Simulation summary

## PdPt7Se8 in #6
DFT (PBEsol) results
formation enthalpy: -0.29 eV per atom

## (100) FePtPd2Ni2 surface in #5, 8.7 Å film
r2SCAN meta-GGA results
total magnetic moment per atom: 0.97 μ_B/atom

## (11-20) KCaCO3F surface in #187, 12.9 Å film
r2SCAN meta-GGA results
E_vac − E_CBM: 1.43 eV

## Hf2SeSTe2, sheet
AM05 results
remark: doubtful: it includes the strain energy of another functional's geometry
E_mix (reference: HfSeTe and HfSTe sheets of the same type): -1.290 meV per atom